DFT results

GaSnSe3 (P-31m), (0001) in-plane biaxial strain of +1.5%
functional: LDA
lowest optical phonon at the zone centre (negative if imaginary): 36.80 cm⁻¹

In2GaAlP3Sb (Cm), biaxially strained by +2% in the (001) plane, cell otherwise fixed
functional: HSE06
lowest optical phonon at the zone centre (negative if imaginary): 66.26 cm⁻¹

Hg2Zn3S3Te2 (R3m), in the Cd2Zn3S3Te2 lattice
functional: r2SCAN
lowest optical phonon at the zone centre (negative if imaginary): 16.17 cm⁻¹

TiCu2Al (F-43m), in the TiCu2Ga lattice
functional: HSE06
lowest optical phonon at the zone centre (negative if imaginary): 166.9 cm⁻¹

Ta2W2Nb (I4mm)
functional: MACE-MPA-0 (machine-learned potential)
lowest optical phonon at the zone centre (negative if imaginary): 80.98 cm⁻¹

Sr2PdCu (R3m)
functional: r2SCAN
lowest optical phonon at the zone centre (negative if imaginary): 72.85 cm⁻¹

Ga2Al3N3P2 (R3m)
functional: PET-OMAD-S (machine-learned potential)
lowest optical phonon at the zone centre (negative if imaginary): 76.35 cm⁻¹

YZnAsO (R-3m)
functional: PBEsol
lowest optical phonon at the zone centre (negative if imaginary): 65.42 cm⁻¹